Computed values

Task: estimate the LDA result for L12 TiAl3 (Pm-3m).
Answer: density of states within about 0.4 eV of the Fermi level 0.552 states/eV per atom

Task: estimate the r²SCAN result for the neutral Sc vacancy (VSc) (12-fold site) in Sc<sub>4</sub>O (Pm-3m, #221) (supercell size: 35 atoms).
Answer: density of states within about 0.4 eV of the Fermi level 1.298 states/eV per atom

Q: What does N12 give for the neutral Nb vacancy (VNb) (site 3 of 3) in Nb<sub>7</sub>Pt (R-3m, #166) (supercell size: 32 atoms)?
A: The density of states within about 0.4 eV of the Fermi level is 0.960 states/eV per atom.

Q: What does HSE give for the neutral Mg vacancy (VMg) in MgCrPd<sub>6</sub> (P4/mmm, #123) (supercell size: 32 atoms)?
A: The density of states within about 0.4 eV of the Fermi level is 0.540 states/eV per atom, the spin polarisation near the Fermi level is -38.88 %, the net spin moment of the cell is 4.6 μB and the largest spin moment on one atom is 3.758 μB.

Q: What does M06-SX give for Ti<sub>4</sub>AlCN<sub>2</sub> (P6<sub>3</sub>/mmc, #194)?
A: The density of states within about 0.4 eV of the Fermi level is 0.251 states/eV per atom.

Task: estimate the r²SCAN result for Mn5Si3-type pentatitanium trisilicide.
Answer: density of states within about 0.4 eV of the Fermi level 0.633 states/eV per atom

Task: estimate the SCAN+rVV10 result for Fe<sub>13</sub>Ge<sub>3</sub> (Pm-3m, #221).
Answer: density of states within about 0.4 eV of the Fermi level 0.678 states/eV per atom, spin polarisation near the Fermi level -44.69 % and largest spin moment on one atom 2.753 μB

Q: What does LDA give for Cd on the Au site (CdAu) in Nb<sub>2</sub>AuC (R-3m, #166) (1 in every 7 substituted)?
A: The density of states within about 0.4 eV of the Fermi level is 0.533 states/eV per atom.

Q: What does LDA give for a neutral Y self-interstitial (Y<sub>i</sub>) in ordered YTe<sub>0.5</sub>Se<sub>0.5</sub> (P6<sub>3</sub>/mmc, #194) (supercell size: 32 atoms)?
A: The density of states within about 0.4 eV of the Fermi level is 0.514 states/eV per atom.

Task: estimate the rev-vdW-DF2 result for Rh on the Pd site (RhPd) in Pd<sub>3</sub>In (Pm-3m, #221) (1 in every 24 substituted).
Answer: density of states within about 0.4 eV of the Fermi level 0.810 states/eV per atom

Task: estimate the GGA-PBEsol result for Lu substituting for Mo in α-MoB2 (P6/mmm) (5.56% Lu).
Answer: density of states within about 0.4 eV of the Fermi level 0.471 states/eV per atom

Task: estimate the r2SCAN+D3(BJ) result for neutral antisite Pt on the Ag sublattice (PtAg) in Pt<sub>3</sub>Ag (C2/m, #12) (supercell size: 36 atoms).
Answer: density of states within about 0.4 eV of the Fermi level 1.040 states/eV per atom

Q: What does vdW-DF3-opt2 give for MgLa2Zn3 (P4/mmm)?
A: The density of states within about 0.4 eV of the Fermi level is 0.779 states/eV per atom.

Task: estimate the GGA-PBEsol result for Sb on the Mn site (SbMn) in Heusler MnFe<sub>2</sub>Si (1 in every 8 substituted).
Answer: density of states within about 0.4 eV of the Fermi level 0.753 states/eV per atom, spin polarisation near the Fermi level 81.80 %, net spin moment of the cell 22 μB and largest spin moment on one atom 2.544 μB

Q: What does HSE give for MnAl<sub>10</sub>Au<sub>2</sub> (P1, #1) (near pair)?
A: The density of states within about 0.4 eV of the Fermi level is 0.309 states/eV per atom, the spin polarisation near the Fermi level is -20.56 %, the net spin moment of the cell is 2.841 μB and the largest spin moment on one atom is 3.494 μB.

Task: estimate the GGA-PBEsol result for Ag2AuSn (P4/mmm).
Answer: density of states within about 0.4 eV of the Fermi level 0.308 states/eV per atom

Task: estimate the vdW-DF-cx result for ordered Ta<sub>2</sub>Se<sub>0.5</sub>S<sub>0.5</sub> (Imma, #74).
Answer: density of states within about 0.4 eV of the Fermi level 0.565 states/eV per atom

Task: estimate the HSE result for kotulskite (palladium monotelluride) (P6<sub>3</sub>/mmc, #194).
Answer: density of states within about 0.4 eV of the Fermi level 0.417 states/eV per atom

Q: What does HISS give for Sc<sub>5</sub>CNCl<sub>7</sub> (P1, #1) (near pair)?
A: The density of states within about 0.4 eV of the Fermi level is 0.115 states/eV per atom.

Task: estimate the HSE result for Sn<sub>4</sub>C<sub>2</sub>AsSe (Amm2, #38).
Answer: density of states within about 0.4 eV of the Fermi level 0.230 states/eV per atom

Task: estimate the HSE result for Pd on the Cu site (PdCu) (next to 8 Au and 4 Zn) in Au<sub>4</sub>Cu<sub>3</sub>Zn (C2/m, #12) (1 in every 12 substituted).
Answer: density of states within about 0.4 eV of the Fermi level 0.246 states/eV per atom

Task: estimate the GGA-PBEsol result for Ti substituting for Hf in HfNb3V2N6 (P3m1) (1 in 4).
Answer: density of states within about 0.4 eV of the Fermi level 0.348 states/eV per atom

Q: What does HSE give for As substituting for Si (next to 4 Co and 6 Si) in MoRuCoSi3 (R3m) (1 in 18) (remark: doubtful: the cell isn't fully relaxed)?
A: The density of states within about 0.4 eV of the Fermi level is 0.245 states/eV per atom.

Q: What does HSE give for Ba8La (I4/mmm)?
A: The density of states within about 0.4 eV of the Fermi level is 1.503 states/eV per atom.